Mo6SbS8 (#148) was studied in r2SCAN, where its Drude plasma energy ħΩ_p equals 1.49 eV, its √⟨v_F²⟩ equals 1.92 ×10⁵ m/s, its product of resistivity and mean free path equals 44.1 ×10⁻¹⁶ Ω m², its minimum plasma frequency equals 1.16 eV, its ωp,max equals 2.00 eV and its product of resistivity and electron mean free path along the most favourable axis equals 25.9 ×10⁻¹⁶ Ω m².

AuZrTe2 (Amm2) was studied in r²SCAN+rVV10, where its Drude plasma energy ħΩ_p equals 4.46 eV, its √⟨v_F²⟩ equals 7.80 ×10⁵ m/s, its product of resistivity and mean free path equals 20.1 ×10⁻¹⁶ Ω m², its minimum plasma frequency equals 1.46 eV, its ωp,max equals 5.53 eV and its product of resistivity and electron mean free path along the most favourable axis equals 12.9 ×10⁻¹⁶ Ω m².

GaTi2S4 (Fd-3m) was studied in r2SCAN, where its Drude plasma energy ħΩ_p equals 1.08 eV, its √⟨v_F²⟩ equals 2.52 ×10⁵ m/s and its product of resistivity and mean free path equals 107 ×10⁻¹⁶ Ω m².

SrPdAu11 (#12) was studied in r2SCAN, where its Drude plasma energy ħΩ_p equals 5.00 eV, its √⟨v_F²⟩ equals 8.44 ×10⁵ m/s, its product of resistivity and mean free path equals 17.6 ×10⁻¹⁶ Ω m², its minimum plasma frequency equals 4.11 eV, its ωp,max equals 5.41 eV and its product of resistivity and electron mean free path along the most favourable axis equals 15.5 ×10⁻¹⁶ Ω m².

Within r2SCAN, Au2AgGe (P4/mmm) is found to have a Drude plasma energy ħΩ_p of 6.74 eV, a √⟨v_F²⟩ of 10.4 ×10⁵ m/s, a product of resistivity and mean free path of 11.7 ×10⁻¹⁶ Ω m², a minimum plasma frequency of 6.54 eV, an ωp,max of 7.11 eV and a product of resistivity and electron mean free path along the most favourable axis of 9.88 ×10⁻¹⁶ Ω m².

Ba2Pt2GaSn3 (Cm) was studied in r2SCAN, where its Drude plasma energy ħΩ_p equals 3.66 eV, its √⟨v_F²⟩ equals 6.06 ×10⁵ m/s, its product of resistivity and mean free path equals 23.3 ×10⁻¹⁶ Ω m², its minimum plasma frequency equals 2.89 eV, its ωp,max equals 3.99 eV and its product of resistivity and electron mean free path along the most favourable axis equals 19.8 ×10⁻¹⁶ Ω m².

Within r2SCAN, TiRh2Zn (#123) is found to have a Drude plasma energy ħΩ_p of 2.41 eV, a √⟨v_F²⟩ of 3.66 ×10⁵ m/s, a product of resistivity and mean free path of 37.3 ×10⁻¹⁶ Ω m², a minimum plasma frequency of 1.20 eV, an ωp,max of 2.83 eV and a product of resistivity and electron mean free path along the most favourable axis of 28.2 ×10⁻¹⁶ Ω m².

Sc5Ni4Au (#123) was studied in r2SCAN, where its Drude plasma energy ħΩ_p equals 5.91 eV, its √⟨v_F²⟩ equals 5.56 ×10⁵ m/s, its product of resistivity and mean free path equals 8.12 ×10⁻¹⁶ Ω m², its minimum plasma frequency equals 5.60 eV, its ωp,max equals 6.06 eV and its product of resistivity and electron mean free path along the most favourable axis equals 7.96 ×10⁻¹⁶ Ω m².

Within r2SCAN, Pd3Zn2Si (#65) is found to have a Drude plasma energy ħΩ_p of 6.60 eV, a √⟨v_F²⟩ of 8.21 ×10⁵ m/s, a product of resistivity and mean free path of 9.57 ×10⁻¹⁶ Ω m², a minimum plasma frequency of 6.24 eV, an ωp,max of 6.97 eV and a product of resistivity and electron mean free path along the most favourable axis of 9.06 ×10⁻¹⁶ Ω m².

Within r2SCAN, Lu3Pd5 (Cmcm) is found to have a Drude plasma energy ħΩ_p of 3.83 eV, a √⟨v_F²⟩ of 5.77 ×10⁵ m/s, a product of resistivity and mean free path of 20.6 ×10⁻¹⁶ Ω m², a minimum plasma frequency of 3.03 eV, an ωp,max of 4.50 eV and a product of resistivity and electron mean free path along the most favourable axis of 15.4 ×10⁻¹⁶ Ω m².

NaCl-type thulium arsenide was studied in r2SCAN, where its Drude plasma energy ħΩ_p equals 2.02 eV, its √⟨v_F²⟩ equals 6.76 ×10⁵ m/s and its product of resistivity and mean free path equals 83.1 ×10⁻¹⁶ Ω m².

Ra2HgF8 (Immm) was studied in r2SCAN, where its Drude plasma energy ħΩ_p equals 0.93 eV, its √⟨v_F²⟩ equals 0.82 ×10⁵ m/s, its product of resistivity and mean free path equals 71.9 ×10⁻¹⁶ Ω m², its minimum plasma frequency equals 0.12 eV, its ωp,max equals 1.59 eV and its product of resistivity and electron mean free path along the most favourable axis equals 28.4 ×10⁻¹⁶ Ω m².